Simulation summary

With B3LYP-D4/C-PCM, we obtain for the third transition state in the aqueous cleavage of the Si-Si bond of Si(OH)3-SiF3 (a cluster model of silicon) by F⁻ (3 further explicit waters, etchant at 1 mol/L, associative path; at this point: Si-O forms and H transfer) a Si–Si(leaving group) distance of 4.103 Å and a modulus of the imaginary frequency ωi of 1109 cm⁻¹.

With B3LYP-D4/C-PCM, we obtain for the third transition state in the aqueous cleavage of the Si-Si bond of SiH(NH2)2-SiH3 (a cluster model of silicon-rich nitride) by F⁻ (3 further explicit waters, etchant at 1 mol/L, associative path; at this point: H transfer) a Si–Si(leaving group) distance of 4.641 Å and a modulus of the imaginary frequency ωi of 1334 cm⁻¹.

Calculations on the intermediate in the aqueous oxidation of the Si-Si bond of SiH₂(SiH₃)-SiH₃ (a cluster model of silicon) by HO₂⁻ (4 further explicit waters, etchant at 1 mol/L, multistep oxidation; at this point: with the bond whole) with B3LYP-D4/C-PCM yield a Si–Si(leaving group) distance of 2.366 Å.

With B3LYP-D4/C-PCM, we obtain for the intermediate of Si-Si bond oxidation by H₂O₂ in SiH(SiH₃)₂-SiH₃ (Si cluster model) in aqueous solution (2 further explicit waters, etchant at 1 mol/L, multistep oxidation; at this point: with the bond whole) a Si–Si(leaving group) distance of 2.385 Å.

Calculations on the first transition state in the aqueous cleavage of the Si-Si bond of SiH3-SiH3 (a cluster model of silicon) by HF2⁻ (1 further explicit water, etchant at 1 mol/L, associative path; at this point: Si-F forms) with B3LYP-D4/C-PCM (remark: the vibrations don't confirm a saddle) yield a Si–Si(leaving group) distance of 2.345 Å, a Si···F distance for the bond being formed of 2.034 Å and an attack angle relative to the bond to the leaving group of 88 degrees.

With B3LYP-D4/C-PCM, we obtain for the fourth transition state in the aqueous cleavage of the Si-Si bond of SiF3-SiH2SiH3 (a cluster model of silicon) by F⁻ (3 further explicit waters, etchant at 1 mol/L, associative path; at this point: 2 H transfers) a Si–Si(leaving group) distance of 5.427 Å and a modulus of the imaginary frequency ωi of 399 cm⁻¹.

Calculations on the second transition state in the aqueous cleavage of the Si-Si bond of Si(OH)3-Si(SiH3)(GeH3)2 (a cluster model of SiGe) by F⁻ (3 further explicit waters, etchant at 1 mol/L, associative path; at this point: Si-Si breaks) with B3LYP-D4/C-PCM yield a Si–Si(leaving group) distance of 2.727 Å and a modulus of the imaginary frequency ωi of 102 cm⁻¹.

Calculations on the second intermediate in the aqueous cleavage of the Si-Si bond of SiH3-SiH3 (a cluster model of silicon) by NH2O⁻ (3 further explicit waters, etchant at 1 mol/L, associative path; at this point: with the bond broken and a new group on the center) with B3LYP-D4/C-PCM yield a Si–Si(leaving group) distance of 4.696 Å.

With B3LYP-D4/C-PCM, we obtain for the second transition state in the aqueous cleavage of the Si-Si bond of SiH2F-SiH3 (a cluster model of silicon) by HF2⁻ with NH4⁺ (3 further explicit waters, etchant at 1 mol/L, its parts already together, associative path; at this point: Si-Si breaks) a Si–Si(leaving group) distance of 3.175 Å and a modulus of the imaginary frequency ωi of 63 cm⁻¹.